Simulation summary

r²SCAN+rVV10 gives the reaction SiH2(g) → SiH2* (addition to dangling bonds; the Si atom bridges the two sites) at two bonded surface atoms (bare Ge and bare Ge) on hydrogen-passivated germanium (110) surface outside the reaction site (1.36 nm² supercell) (remark: not checked against measurements; a structure isn't fully relaxed) an overall reaction energy, from the separated reactants to the product of -2.88 eV.
optB88-vdW//r²SCAN+rVV10 gives the reaction [C4H9O3P]H* + MoO2Cl2 → [C4H9O3P]MoO2Cl* + HCl at a full inhibitor layer of butylphosphonic acid (bound by BuPO3H2 + OH* → PC4H10O3* + H2O; 3.4 per nm²) on amorphous MoO3 slab with a surface OH density of 4.1 per nm², modeling the native oxide on molybdenum (surface cell area 1.46 nm²) (remark: not checked against measurements; a chelated product may be lower; one patch of a glass that a learned potential made) a ΔE_r for forming the adsorbed products from the non-interacting reactants of -0.49 eV and a reaction energy from the separated reactants to the separated products of -0.22 eV.
r²SCAN+rVV10//rev-vdW-DF2 gives *CH2CO → *CH2C + *O over Ru(0001) (remark: not checked against measurements) an energy change of the surface reaction, each species adsorbed on its own of -1.22 eV.
optB88-vdW//rev-vdW-DF2 predicts that dissociation of adsorbed AlCl3 into AlCl2* and Cl* on Al-terminated Al3Ta(110) (remark: this method puts whole depositions too far uphill) has an energy change of the surface reaction, each species adsorbed on its own of 0.50 eV.
r²SCAN+rVV10//rev-vdW-DF2 predicts that the surface reaction CH2CH* + O* ⟶ CH2C* + OH* on the W(110) slab (remark: not checked against measurements) has an energy change of the surface reaction, each species adsorbed on its own of 1.10 eV.
optB88-vdW//r²SCAN+rVV10 gives the reaction Ru(tmm)(CO)3 → Ru(tmm)(CO)2* + CO (Ru(tmm)(CO)3 = tricarbonyl(trimethylenemethane)ruthenium) on TiN(111) surface with a full O monolayer at bulk-continuation N sites, one in three O present as O-H (surface cell area 0.93 nm²) (remark: not checked against measurements) a ΔE_r for forming the adsorbed products from the non-interacting reactants of 0.13 eV, a reaction energy from the separated reactants to the separated products of 0.41 eV and a desorption energy of the gaseous by-product of 0.28 eV.
rev-vdW-DF2 on r²SCAN+rVV10 geometries gives the reaction Si-O + HF → Si-F + H-O of one molecule with one Si-O bond in OSG (SiCOH) with one methyl group per Si atom (modeled as Si22C22O33H66) (a single 1.63 Å bond, picked for its low TS energy, between the attacked Si (bound to 3 O, 1 C) and the leaving O (bound to 2 Si, bond angle 132°)) (remark: the same calculation in r2SCAN+rVV10 missed its lab check on reaction energies; the glass is a bond-switching model) an overall reaction energy from the free gas molecule and guest-free glass to the product (negative if downhill) of -0.19 eV.
PBE0-D3(BJ) on r²SCAN+rVV10 geometries gives the reaction Si-H + H2S → Si-SH + H2 of one molecule with one Si-H bond in amorphous Si44N62H26 (a model of SiN:H at 20 at.% H concentration) (for one reaction site picked to give a low-energy transition state, where H bonded to 1 Si is displaced from Si bonded to 1 H and 3 N, breaking a 1.48 Å bond) (remark: the same calculation in r2SCAN+rVV10 missed its lab check on reaction energies; the glass is a bond-switching model; other bonds change too) an E(reacted glass) + E(gas-phase by-product) − E(pristine glass) − E(gas-phase reactant) of -0.66 eV.